Simulation summary

DFT-r2SCAN run on C in place of Si at the MoSi₂(110) (tetragonal) / TiN(111) (N-terminated) coincidence interface, substituting for Si 1.2 Å from the interface plane, one solute atom per 0.71 nm², matched at 4:9 surface cells, rotated by 0.1°, TiN strained by 0.9% and 0.6% (remark: not checked against measurements; an idealized interface, with no sites tried inside the TiN) finished: solute binding energy relative to a substitutional site in bulk MoSi₂, negative if bound = -1.46 eV
DFT-r2SCAN run on P replacing Si at the (211) twin in C11b-structured MoSi₂, substituting for Si 1.2 Å from the boundary plane, one solute atom per 0.85 nm² (remark: not checked against measurements) finished: solute binding energy relative to a substitutional site in bulk MoSi₂, negative if bound = -0.35 eV